Calculated properties

When a neutral As vacancy (next to 1 B and 3 Ga) in GaBAs2 in P3m1 (36-atom cell) is calculated with PBEsol+SOC (remark: doubtful), the net magnetic moment of the simulation cell (spin only) is 0.247 Bohr magnetons, the largest atomic spin magnetic moment is 0.099 Bohr magnetons and the largest orbital moment magnitude on any atom is 0.000 Bohr magnetons.

We ran r2SCAN on Ge$_{O}$ (1-fold site) in macedonite (PbTiO$_3$) (1/18 substitution) and found that its net magnetic moment of the simulation cell (spin only) is 2 Bohr magnetons and its largest atomic spin magnetic moment is 0.493 Bohr magnetons.

When neutral V$_{As}$ in NaNiAsO$_4$ in P$\bar{1}$, No. 2 (supercell of 42 atoms) is calculated with PBEsol (remark: doubtful: the moment doesn't fit the electron count, so bands are partly filled on this k-mesh), the net magnetic moment of the simulation cell (spin only) is 12.79 Bohr magnetons and the largest atomic spin magnetic moment is 1.590 Bohr magnetons.

When neutral V$_{Cl}$ (site 1 of 2) in Zr$_6$CoCl$_{15}$ in Im$\bar{3}$m, No. 229 (supercell of 44 atoms) is calculated with DD-RSH-CAM, the net magnetic moment of the simulation cell (spin only) is 1 Bohr magnetons.

When Sb$_{Se}$ (site 2 of 5) in ordered Cd$_{0.75}$Zn$_{0.25}$Se$_{0.625}$Te$_{0.375}$ in P3m1, No. 156 (1/15 substitution) is calculated with r2SCAN (remark: doubtful: the moment doesn't fit the electron count, so bands are partly filled on this k-mesh), the net magnetic moment of the simulation cell (spin only) is 0.554 Bohr magnetons and the largest atomic spin magnetic moment is 0.108 Bohr magnetons.

When As substituting for S (site 1 of 4) in HgZn5S4Se2 in P3m1 (1 in 16) is calculated with BLYP (remark: doubtful), the net magnetic moment of the simulation cell (spin only) is 0.407 Bohr magnetons and the largest atomic spin magnetic moment is 0.116 Bohr magnetons.

We ran r2SCAN on In$_{Sn}$ (site 2 of 2) in Ca$_9$Sn$_3$O$_2$ in P$\bar{3}$m1, No. 164 (1/6 substitution) and found that its net magnetic moment of the simulation cell (spin only) is 1 Bohr magnetons and its largest atomic spin magnetic moment is 0.086 Bohr magnetons.

When Co substituting for Mn (site 2 of 2) in CaMn2SnO6 in R3 (1 in 8) is calculated with BEEF-vdW, the net magnetic moment of the simulation cell (spin only) is 30 Bohr magnetons and the largest atomic spin magnetic moment is 4.364 Bohr magnetons.